DFT results

With HSE, we obtain for Ta4ReWMn2 (space group Pmm2) a polycrystalline longitudinal elastic wave velocity v$_{l}$ of 5.245 km s⁻¹, a polycrystalline shear wave velocity of 2.905 km s⁻¹ and a Debye temperature from elastic wave velocities of 387.5 K.